Computed values

With r2SCAN, we obtain for K2Al2O(OH)6 in Aea2 an energy of formation of -1.91 eV/atom.
Calculations on B1 W2 in I4/m with r2SCAN yield an energy of formation of -0.27 eV/atom. In the lab, B1 W2 (I4/mcm) shows a formation enthalpy of -87 kJ/mol (single crystal).